Computed values

bare Pnma-NiSi(010) (shortest cell edge along b), surface Ni atom (bonded to 4 Si, and to As of the adsorbate; 0.2 Å above the adsorbate-free surface's top heavy atom) beside intact adsorbed AsH3, adsorbate coverage of 0.89 per nm² by r2SCAN ΔSCF on r2SCAN+rVV10 geometries (remark: its lab check passed, but had no case like this; the thin slab distorts; the surface is metastable, as it has a lower form; at best metastable, as a reacted form is lower) -> ΔBE(Ni 2p3/2) vs. the substrate peak -0.55 eV, initial-state term of ΔEB(Ni 2p3/2) relative to the substrate line -0.55 eV, Ni 2p3/2 final-state shift vs. the substrate line 0.00 eV